Simulation summary

DFT (r2SCAN) run on LaCuSbO (P4/nmm), (100) surface, 4.1 Å film finished: density of states within about 0.2 eV of the Fermi level = 0.737 states/eV per atom
DFT (PBEsol) run on Fe3Co (Cmmm), (010) surface, 6.0 Å film finished: density of states within about 0.2 eV of the Fermi level = 0.930 states/eV per atom, spin polarisation near the Fermi level = -56.00 %, largest spin moment on one atom = 2.674 μB